Calculated properties

1. zinc-blende gallium(III) arsenide, As vacancy next to a Ga antisite on the As site, charge +2, spin 1/2, about Cs symmetry, nucleus: As with 4 Ga at 2.44 to 2.47 Å, 3.99 Å from the atom with the most spin, mean of 2 alike: PBEsol on HSE06 geometries (remark: probably depends on the cell's size) ⁷⁵As NQCC 14.6 MHz, local spin population from Voronoi analysis 0.062 electrons
2. a-GaZnO (Ga:Zn = 5:1), O atom (bonded to 2 Ga and 1 Zn at 1.87 to 1.99 Å) (the lower in coupling of 2 such), melt-quench model no. 7, without defects: LAK on r2SCAN geometries (remark: such values missed their lab check; a learned potential made the glass) ¹⁷O quadrupolar coupling constant C_Q -3.81 MHz
3. interstitial oxygen at the (113)[1$\bar{1}$0] Σ11 symmetric tilt grain boundary of fluorite CoSi$_2$, 1 solute atom per 0.94 nm²: PBEsol (remark: not checked against measurements; it's nearly two separate defects in one place) segregation energy at the most stable site, relative to an interstitial site in bulk CoSi$_2$ (negative = favourable) -1.34 eV
4. gaseous InMe2(OAc), name: (acetato)dimethylindium: binary-encounter-Bethe (BEB) theory on G0W0 levels//ωB97X-D3(BJ) (remark: not checked against measurements) Maxwellian EII rate coefficient at kT_e = 2 eV 3.5e-16 m³/s, Maxwellian EII rate coefficient at kT_e = 3 eV 3.1e-15 m³/s, Maxwellian EII rate coefficient at kT_e = 5 eV 2.2e-14 m³/s, Maxwellian EII rate coefficient at kT_e = 10 eV 1.2e-13 m³/s
5. elementary step Al(N(CH$_3$)$_2$)3* + ZrF$_4$* → Al(N(CH$_3$)$_2$)3F* + ZrF$_3$* over the Al-terminated D023 ZrAl$_3$(110) slab: optB88-vdW//rev-vdW-DF2 (remark: the same calculation in rev-vdW-DF2 missed its lab check) E$_a$ relative to separately adsorbed reactants 1.54 eV
6. Ni2Si (Pnma), Al on Ni's site, the lowest of the inequivalent sites, rich limits set by the pure elements or spontaneous vacancies, ignoring other compounds: r²SCAN (remark: not checked against measurements) heat of solution of bulk aluminum at the Ni-rich limit 0.75 eV, heat of solution of bulk aluminum at the Si-rich limit -0.04 eV
7. S vacancy plus N close to the interface between amorphous SiO$_2$ and a MoS$_2$ monolayer, 1.5 Å inside the MoS$_2$ monolayer, measured from interface 1: HSE06+D3(BJ) (remark: one site in one model; this method missed its lab check) 14N isotropic hyperfine interaction at the main spin-bearing atom, charge state 0 37.1 MHz
8. copper (Cu) (Fm$\bar{3}$m, No. 225), substitutional-interstitial Co-C pair (Co on the Cu site), separated by 4.03 Å, 1 host atom adjacent to both, 6 Cu around C, 108-site supercell: r²SCAN (remark: a lower filling of the d orbitals may be missing) magnetic moment on the Co atom 1.87 μ_B, magnetic moment on the C atom 0.00 μ_B
9. α-cristobalite SiO$_2$(101) slab bearing 4.9 single silanols (≡Si-OH) per square nanometer of surface, band of the bend of OH bonded to Si (the lower in wavenumber of 2 such; one mode per cell) at the reacting site after the step Zn-O-H* + Hf(NMe2)4 → Zn-O-Hf(NMe2)3* + HNMe2 (earlier: ZnMe2 binds at O-H and loses Me as CH4, then H2O replaces the grafted group's Me with OH, releasing CH4), 1.6 nm² surface cell: PBEsol (remark: not checked against measurements; the product may have lower forms; rough, from few k-points) in-plane IR intensity per cell (x + y) 67 km/mol
10. ordered In$_{0.25}$Al$_{0.75}$As (P$\bar{4}$3m, No. 215), Hf at the Al position, ordered alloy, at the chemical-potential limit that minimizes the defect formation energy, μ_Hf = -1.52 eV and μ_Al = -0.47 eV referenced to the elements: r2SCAN with HSE06 band edges + a polaron self-interaction correction (remark: not checked against measurements) defect formation energy at the valence band maximum (q = 0) 2.31 eV
11. zirconium orthosilicate (ZrSiO$_4$) (I4$_1$/amd, No. 141), migration of the Ge interstitial, path: the lowest for long-range travel along one line, charge 0: HSE06 (remark: not checked against measurements) E$_{mig}$ 0.33 eV
12. monoclinic ZrO2 (P21/c), As on O's site, on the O site with 3 Zr neighbours at a mean 2.09 Å, net spin 1 μB at charge +6 and 0 μB at charge +5, in a metastable form at charge +6: HSE06 (remark: it has rearranged away from the named sites; one charge is never the lowest (negative U); an unsure charge correction) ΔQ in the one-dimensional configuration coordinate diagram (+6/+5) 2.38 amu^½ Å, maximum atomic displacement between charge states +6 and +5 0.16 Å